First-principles data

Within PBE0-D3(BJ)//ωB97X-D3(BJ), the gas-phase dissociative ionization e⁻ + Ge(iPr)Cl3 → GeCl3⁺ + iPr + 2 e⁻ (remark: not checked against measurements) is found to have a thermochemical threshold energy at 0 K of 11.54 eV.

Within PBEsol (partly with r²SCAN force constants) + T-matrix and Boltzmann transport, interstitial fluorine (Fᵢ) in ZnInGaO₄ (R3m, No. 160) (ordered model, charge -1, no free-carrier scattering, 1e20 defects/cm³, averaged over directions) (remark: the same calculation in r2SCAN missed its lab check on dopants that give free carriers; the defect's scattering is probably a little low; the real, disordered material conducts heat much less well) is found to have a lattice thermal conductivity at 200 K of 32.2 W/(m K), a lattice thermal conductivity at 400 K of 14.4 W/(m K) and a lattice thermal conductivity at 600 K of 9.27 W/(m K).

Within optB88-vdW//rev-vdW-DF2, Al(CH₃)₃F(ads) + TiF₃(ads) → Al(CH₃)₂F(ads) + Ti(CH₃)F₃(ads) on Al-terminated γ-TiAl(110) (remark: the same calculation in rev-vdW-DF2 missed its lab check; a lower minimum lies just before the saddle) is found to have an activation barrier from the separately adsorbed reactants of 0.58 eV.

Within PBE0-D3(BJ)/SMD//B3LYP-D4 with no outer waters, the aqueous conversion of [Co(C2H3N4)(H2O)5]⁺ (octahedral, quartet, ligand bound by 1 ring N) to [Co(C2H4N4)(OH)(H2O)3]⁺ (square pyramidal, quartet, ligand bound by 1 ring N, protonated at ring N) (balanced by liquid water; ligand, in any protonation state: 3-amino-1,2,4-triazole) (remark: not checked against measurements) is found to have a standard Gibbs energy change at 25 °C of 5.6 kJ/mol.

Within HISS, the carbon–zinc complex (C_Si–Zn_Si) in diamond cubic Si (net spin 2 μB at charge 0 and 1 μB at charge -1) (remark: the spin is unsure; such values missed their lab check) is found to have a vertical emission energy if radiative (electron capture at charge 0) of 0.70 eV, a vertical photoionization energy (electron release from charge -1) of 1.10 eV, a vertical emission energy if radiative (hole capture at charge -1) of 0.32 eV and a vertical photoionization energy (hole release from charge 0) of 0.72 eV.

Within HSE06-D3(BJ)//r²SCAN+rVV10, the reaction PH3(g) + H* → PH2* + H2(g) (exchange with a surface group; the two bonds swap partners) at a surface Sn atom next to Ge on H-covered Ge(001)-2×1 (2.56 nm² cell) (remark: not checked against measurements) is found to have an adsorption energy before reaction (negative if bound) of -0.26 eV, a reaction energy (from the separated reactants to the separated products) of -0.49 eV, a reaction energy (from the separated reactants to the adsorbed products, before desorption) of -0.56 eV and a desorption energy of the gaseous product of 0.07 eV.

Within PBEsol, polar orthorhombic Hf₀.₅Zr₀.₅O₂ (space group Pca2_1) with 12.5% of the cations replaced by Sc and 12.5% by Nb (stress-free, one quasi-random Hf12Zr12Sc4Nb4O64 cell, uniform polarization reversal with oxygen crossing the cation planes, through Pbcm) (remark: not checked against measurements) is found to have a switching barrier of 133.9 meV per formula unit, an energy of the reversed state relative to the start, with the dopants left in place of 1.2 meV per formula unit and a spontaneous polarization (half the charge switched along c) of 66.9 μC/cm².

Within RPBE, Cu-doped Σ3 (111)[11̄0] symmetric tilt grain boundary in bcc Mo (one solute atom per 0.69 nm²) (remark: only its sign in r2SCAN was checked against measurements) is found to have a Rice-Wang change in the work of separation per solute atom (negative if embrittling) (solute at its most stable site on either fracture surface) of -0.47 eV.

the gas-phase reaction [GaH2I]2 → 2 GaH2I was studied in a collision-limit estimate on ωB97M(2)//PBE0-D3(BJ) (remark: not checked against measurements), where its log10 of an upper bound on the high-pressure rate constant in s⁻¹ (200 °C) equals 7.7, its log10 of an upper bound on the high-pressure rate constant in s⁻¹ (300 °C) equals 9.5 and its log10 of an upper bound on the high-pressure rate constant in s⁻¹ (400 °C) equals 10.7.

Within LDA + Landauer transport, the Σ17 (410)[001] symmetric tilt grain boundary in CsCl-type RuAl (remark: the same calculation in r2SCAN missed its lab check on pure metals' clean boundaries; a lower structure may exist; its magnetic state is unsure) is found to have a specific resistance of 1.00 fΩ m², a mean electron reflection probability of 56.6 % and a Landauer conductance per area of 0.5640 ×10¹⁵ S/m².

Within rev-vdW-DF2, CH2C(O)CHCC adsorbed on Si-terminated CoSi2(111) (remark: this method missed its lab check) is found to have a formation energy (against CH4(g), H2O(g) and H2(g)) of 6.55 eV.

Within r²SCAN with HSE06 band edges, interstitial Al in wurtzite GaN (P63mc) (remark: a lower state may be missing; such peaks were too low in GaN) is found to have an emission peak if radiative (hole capture at charge +1) of 0.85 eV.

Within r²SCAN+rVV10, CH₄ on Ru(0001) bearing a (2×2) quarter layer of O at hcp sites (coverage 0.99 per nm², intact) is found to have a shortest bond from adsorbate H to surface Ru of 2.08 Å and a largest change in C-H bond length on adsorption of 0.029 Å.

the reaction vtms* → Si(CH3)3* + CH2CH* on Cu(111) (vtms: vinyltrimethylsilane, SiC5H12) was studied in optB88-vdW//rev-vdW-DF2 (remark: the same calculation in rev-vdW-DF2 missed its lab check), where its activation barrier from the adsorbed reactant equals 0.97 eV and its energy of the transition state relative to the gas-phase reactant equals 0.31 eV.

Within r²SCAN+rVV10//rev-vdW-DF2, the reaction H2O* + I* → HI* + OH* on Si-terminated Mo3Si(110) (remark: the same calculation in rev-vdW-DF2 missed its lab check) is found to have an activation barrier from the separately adsorbed reactants of 0.86 eV.

orthorhombic CoSb₂ (r2SCAN structure, axes c < a < b) was studied in r²SCAN+SOC, where its product ρλ of resistivity and mean free path (constant mean free path, along a) equals 53.8 ×10⁻¹⁶ Ω m², its product ρλ of resistivity and mean free path (constant mean free path, along b) equals 58.8 ×10⁻¹⁶ Ω m², its product ρλ of resistivity and mean free path (constant mean free path, along c) equals 13.3 ×10⁻¹⁶ Ω m² and its product ρλ of resistivity and mean free path (constant mean free path, from the conductivity's mean over directions) equals 27.1 ×10⁻¹⁶ Ω m².